Simulation summary

[MACE-MPA-0 (machine-learned potential)] Pd3MnS4 (P42/m, #84): B0 = 104 GPa
[OFR2] β-molybdenum diboride (R-3m, #166): density of states N(E) averaged over approximately EF ± 0.4 eV = 0.294 states/eV per atom
[r²SCAN] Ti3WRu4 (R-3m, #166), point defect Ru_Ti (q = 0) (site 2 of 2), simulation box of 32 atoms: density of states N(E) averaged over approximately EF ± 0.4 eV = 0.615 states/eV per atom
[r2SCAN+D3(BJ)] AlIn2Se3 (P1, #1), 2D sheet, thickness 1 layer: ΔEf = -0.7 eV atom⁻¹
[DFT-LDA] B1 lead telluride, point defect Ta_Pb, site fraction 1/16 (remark: doubtful: the moment doesn't fit the electron count, so bands are partly filled on this k-mesh): net magnetic moment of the simulation cell (spin only) = 2 Bohr magnetons, largest single-site spin moment (m_max) = 1.165 Bohr magnetons
[optPBE-vdW] Ba3RhC3N3(0001) surface (P63/m, #176), thickness t = 8.6 Å: workfunction = 2.5 eV
[GGA-PBEsol] D019 Fe3Ge(10-11) surface, thickness t = 6.0 Å: density of states N(E) averaged over approximately EF ± 0.2 eV = 1.048 states/eV per atom, spin polarization near EF = -26.51 %, largest single-site spin moment (m_max) = 2.427 Bohr magnetons
[r²SCAN] TaNb2Rh3 (P4/mmm, #123), vanadium at the Ta position, site fraction 1/4: length of lattice vector a = 2.846 Å, length of lattice vector c = 11.45 Å, mean distance between the dopant and its 12 nearest neighbours = 2.752 Å, relative change in volume per atom = -1.101 %
[GGA-PBEsol] BaPd4Ge4 (I4/m, #87): ΔEf = -0.5 eV atom⁻¹
[GGA-PBEsol] RhNi4 (I4/mmm), (101) surface, 10.0 Å film: density of states N(E) averaged over approximately EF ± 0.2 eV = 1.693 states/eV per atom, spin polarization near EF = -53.84 %, largest single-site spin moment (m_max) = 0.801 Bohr magnetons
[GGA-PBEsol] chalcopyrite AgGaS2 (I-42d), Ru substituting for Ga, 1 in 10: net magnetic moment of the simulation cell (spin only) = 1 Bohr magnetons, largest single-site spin moment (m_max) = 0.477 Bohr magnetons
[r²SCAN] RuPdGa2, (110) film, about 9 Å thick, with Al for the outermost Ga: workfunction = 4.9 eV
[r2SCAN+D3(BJ)] BaAs2O6 (C2/c), Sn substituting for As (6-fold site), 1 in 8: computed largest energy gap near the Fermi level = 3.901 eV, computed HOMO-LUMO gap = 0.000 eV
[r2SCAN+rVV10] LuCoH3(100) surface (Cmcm, #63), thickness t = 5.3 Å: net magnetic moment μ = 0.3 μB per atom
[r²SCAN] SrMg4Ag2(001) surface (P42/mnm, #136), thickness t = 6.8 Å: ⟨dNN⟩ = 2.861 Å, distance between the top and bottom atomic planes of the slab = 4.424 Å, minimum nearest-neighbour distance = 2.762 Å
[SevenNet-0 (machine-learned potential)] CrPd6Zn (Pmmm), Hg substituting for Zn, 1 in 4: ΔE_sub = 0.9 eV